Calculated properties

SiO2 film on the Si(001) substrate, added P atom (bonded to 3 Si at 2.29 to 2.31 Å; 0.6 Å into the Si from the interface) at a Si dangling bond (backed by three Si, a model of the Pb1 centre) with P in place of the Si (charge 0; 0.6 Å into the Si from the interface) in a stack / HSE06 ΔSCF (remark: atoms' shifts narrowly missed their lab check; one small model of the interface) / Si-VBM-referenced P 2p3/2 binding energy Eb with single-line calibration to experiment: 128.45 eV
bare In0.5Ga0.5As (110) substrate, P atom (bonded to 3 H, and to Ga of the surface) of intact adsorbed PH3, surface concentration Γ = 0.69 nm⁻² / r2SCAN ΔSCF on r2SCAN+rVV10 geometries (remark: its lab check passed, but had no case like this; the alloy is an ordered stand-in) / P 2p3/2 BE (vs. E_vac of the adsorbate-free surface, one-point calibration to experiment): 136.24 eV